Computed values

cobalt antimony sulfide [P2₁3], spin-unpolarized by r2SCAN meta-GGA -> E_form -0.3 eV/atom
BiNiCe [F4̄3m] by r2SCAN meta-GGA -> E_form -0.7 eV/atom
TiNi₄Li₃O₈ [C2/m] by r2SCAN meta-GGA -> E_form -1.9 eV/atom
Na3VO4 [P-43m] by r2SCAN meta-GGA -> E_form -2.3 eV/atom; vs experiment: Na3VO4 (phase not stated): formation enthalpy = -2.28 eV/atom (298 K)
PbPt₅Ce [R3̄] by r2SCAN meta-GGA -> E_form -0.7 eV/atom
RbTaF6 [R-3m] by r2SCAN meta-GGA -> E_form -3.5 eV/atom
A15 OsNb₃ by r2SCAN meta-GGA -> E_form -0.3 eV/atom
YMnGa [P63/mmc] by r2SCAN meta-GGA -> E_form -0.5 eV/atom
Co₃Rb₂S₄ [Ibam] by r2SCAN meta-GGA -> E_form -0.8 eV/atom
Cs2KFeF6 [Fm-3m] by HSE06 hybrid DFT -> E_form -2.9 eV/atom
CN2S2Cl2 [P-1] by r²SCAN+D4 -> E_form 0.1 eV/atom
FeO₂H₂F [P1] by r2SCAN meta-GGA -> E_form -1.6 eV/atom
AcOF [P4/nmm] by HSE06 hybrid DFT -> E_form -4.0 eV/atom
Co₂Mn₂Th₃Si₄ [Immm] by r2SCAN meta-GGA -> E_form -0.6 eV/atom
SrScCl5 [P212121] by r2SCAN meta-GGA -> E_form -2.6 eV/atom
RbSbBrF₃ [P1̄] by DFT (PBE) -> E_form -2.2 eV/atom
InAg₂Mg [Fm3̄m] by DFT (PBE) -> E_form -0.2 eV/atom
A15 Mo3Os [Pm-3n] by r2SCAN meta-GGA -> E_form 0.0 eV/atom
SnMn₂O₆ [C2/m] by r²SCAN+U -> E_form -1.8 eV/atom
LiSiON [Iba2] by r2SCAN meta-GGA -> E_form -2.0 eV/atom
FePt2Cu [P4/mmm] by r2SCAN meta-GGA -> E_form -0.3 eV/atom
Mn₃CoBa₅O₁₁ [R3m] by r2SCAN meta-GGA -> E_form -2.4 eV/atom
K3LiCu2As2 [C2/m] by HSE06 hybrid DFT -> E_form -0.5 eV/atom
LiAgPS3 [P-31m] by r²SCAN+D4 -> E_form -0.6 eV/atom
beryllium arsenide [I4₁/acd] by r2SCAN meta-GGA -> E_form -0.2 eV/atom
VBa₂O₃N [Pnma] by r2SCAN meta-GGA -> E_form -2.6 eV/atom
Cr₃CN [Cmcm] by r2SCAN meta-GGA -> E_form -0.2 eV/atom
WTa₂GeC [Cmcm] by DFT (PBE) -> E_form -0.3 eV/atom
K2MnF5 [P-1] by DFT (PBEsol) -> E_form -2.7 eV/atom
RhTiP [Pnma] by r2SCAN meta-GGA -> E_form -1.2 eV/atom
USc2Zr2Pt5 [Cmcm] by r2SCAN meta-GGA -> E_form -1.2 eV/atom
indium diiodide [P3̄m1] by r²SCAN+rVV10 -> E_form -0.5 eV/atom